DFT results

| formula | symmetry | theory | result |
|---|---|---|---|
| YSiGeTaO8 | I-4 | PBEsol | mass per unit volume 6.738 g/cm3; average nearest-neighbor distance 1.790 angstrom; unit-cell edge length a 4.806 angstrom; unit-cell edge length c 10.64 angstrom; average bond length from Si to its 4 closest atoms 1.665 angstrom |
| SnHfSi2O8 | P-1 | PBE | mass per unit volume 6.550 g/cm3; average nearest-neighbor distance 1.835 angstrom; unit-cell edge length a 4.593 angstrom; b-axis length 5.338 angstrom; unit-cell edge length c 5.349 angstrom; average bond length from Sn to its 6 closest atoms 2.072 angstrom |